compound & space group & case & functional & remark & result \\
\hline
cubic Zr-Ti-Ir compound ZrTiIr$_6$ & Fm-3m & 1/1 SL & r²SCAN & - & ΔH$_f$ -0.79 eV per atom \\
monoclinic TiHfCN & C2/m & - & r²SCAN & - & V/N 11.0 Å³ per atom \\
ZrSnO4 & P-421m & 2 + 2 superlattice & PBEsol & - & CBM effective mass 0.55 mₑ \\
monoclinic PNBrCl & Cm & 1/1 SL & HSE06+D3 & - & theoretical bandgap energy 5.27 eV \\
CrFeNi8 & P4/n & 2 + 2 superlattice & PBEsol+DMFT & - & highest long-lived on-site d-electron moment in the paramagnetic (PM) phase 2.408 μ_B; largest equal-time local magnetic moment of any d shell 2.991 μ_B \\
orthorhombic CsLaCdS$_3$ (cesium lanthanum cadmium sulfide) & Cmcm & - & LDA & doubtful & m$_h$* (harmonic average over directions) 0.866 mₑ \\
monoclinic Si$_2$Ge$_2$N$_4$SO & Cm & 2/2 SL & HSE06 & - & calculated density 3.801 g/cm³; average nearest-neighbor distance ⟨d$_{NN}$⟩ 1.778 Å; a 5.580 Å; cell parameter along the b axis 9.633 Å; lattice parameter c 9.933 Å; conventional unit cell angle β 90.71 deg \\
orthorhombic Hf$_2$TaNbSi$_2$ (hafnium tantalum niobium silicide) & Pma2 & 1/1 SL & r²SCAN & - & average distance from Nb to its 15 nearest neighbors 3.089 Å \\
orthorhombic La$_2$Y$_2$GePTe$_2$ & Cmmm & 1/1 SL & HSE06 & - & DOS within ~0.4 eV of E$_F$ 0.226 states/eV per atom \\
TaNbCr4 & F-43m & - & SevenNet-l3i5 (machine-learned potential) & - & ΔH$_f$ -0.14 eV per atom \\
tetragonal Ta-Nb-Co-Cu compound TaNbCo$_8$Cu$_2$ & P-4m2 & 1/1 SL & LDA & - & magnetic moment per atom 0.37 μB per atom \\
tetragonal Lu$_2$BiO$_2$ (lutetium bismuth oxide) & I4/mmm & - & r²SCAN & - & ΔH$_f$ -2.89 eV per atom \\